1. LiPd4Zn3 [#123], spin polarization neglected: r2SCAN meta-GGA formation energy -0.57 eV per atom
2. antimony tribromide [#19]: r2SCAN+rVV10 formation energy -0.66 eV per atom; vs expt.: formation enthalpy = -260 kJ/mol, or -0.674 eV/atom (298 K)